crystal	space group	functional	strain at the best simple match to Ge(001) [%]
Mn1 Ni2 Te3	P21/m	r2SCAN meta-GGA	4.4